CoPdP in P4/nmm | r²SCAN | volume: 12.4 Å^3/atom
Zn5Zr4Ca in #123 | PBEsol | volume: 18.7 Å^3/atom